Calculated properties

Task: estimate the DFT-LDA result for β-As2Te3 in R-3m (+2.4% uniaxial strain along [0001], other dimensions held).
Answer: energy relative to the unstrained structure 2.916 meV atom⁻¹ and uniaxial stress (tension positive) 1.353 GPa

Measurements on ZnS (sphalerite, F-43m) find a band gap of 3.54 eV (298 K).
Task: estimate the r2SCAN meta-GGA result for ZnS in P3m1.
Answer: calculated band gap 2.7 eV